Simulation summary

## WMo3Se4Te4 (space group P3m1), +1.12% shear strain between [1-100] and [11-20]
revPBE0+SOC results
calculated bandgap energy: 1.14 eV